Computed values

cubic BAs in No. 216, +5.4% shear strain between [110] and [001] by PBEsol -> E(ε) − E(0) 18.46 meV per atom, shear stress 8.028 GPa
PbSi4C in No. 44, -3.6% uniaxial strain along [010], other dimensions held by LDA (remark: doubtful) -> E(ε) − E(0) 13.77 meV per atom
HfTiO4 in I41md, +3.6% uniaxial strain along [001] by PBEsol -> E(ε) − E(0) 16.54 meV per atom, uniaxial stress (tension positive) 12.62 GPa
C15 TaV2, -1.6% biaxial strain in the (111) plane by PET-MAD-S 1.6 (machine-learned potential) -> E(ε) − E(0) 7.085 meV per atom, half-trace of the in-plane stress tensor (compression negative) -4.907 GPa
WOCl4 in I4, -1% biaxial strain in the (001) plane by LDA -> E(ε) − E(0) 0.587 meV per atom, half-trace of the in-plane stress tensor (compression negative) -0.484 GPa
Ge2As2Te5 in P-3m1, -1.5% uniaxial strain along [11-20] by vdW-DF-cx -> E(ε) − E(0) 1.425 meV per atom, uniaxial stress (tension positive) -1.131 GPa
CdSiN2 in I-42d, -1.2% biaxial strain in the (001) plane by PET-MAD-S 1.6+D3(BJ) (machine-learned potential) -> E(ε) − E(0) 2.528 meV per atom, half-trace of the in-plane stress tensor (compression negative) -2.935 GPa
BeAg2GeTe3Se in No. 1, +1.5% biaxial strain in the (001) plane by PET-OMAD-S (machine-learned potential) -> E(ε) − E(0) 1.875 meV per atom, half-trace of the in-plane stress tensor (compression negative) 0.752 GPa
MgZn4Se2Te3 in No. 160, +1% uniaxial strain along [1-100] by PBEsol -> E(ε) − E(0) 0.500 meV per atom, uniaxial stress (tension positive) 0.605 GPa
HfZrS4 in No. 10, -2.4% biaxial strain in the (001) plane, other dimensions held by r2SCAN+D3(BJ) -> E(ε) − E(0) 9.442 meV per atom, half-trace of the in-plane stress tensor (compression negative) -2.863 GPa
8H-ZnS, +1.6% biaxial strain in the (11-20) plane, other dimensions held by Stillinger-Weber (force field) -> E(ε) − E(0) 4.925 meV per atom, half-trace of the in-plane stress tensor (compression negative) 2.369 GPa
Li2MgBr4 in No. 65, +1.5% shear strain between [100] and [001] by r2SCAN -> E(ε) − E(0) 0.174 meV per atom, shear stress 0.156 GPa